Calculated properties

According to TASK, an O vacancy near the interface of amorphous Al2O3 on SnO(001) (1.5 Å into the amorphous Al2O3 from interface 2, at a site bonded to 3 Al) (remark: one site in one model; shallow levels aren't counted) has a stable charge state across the SnO band gap of 0.00 e.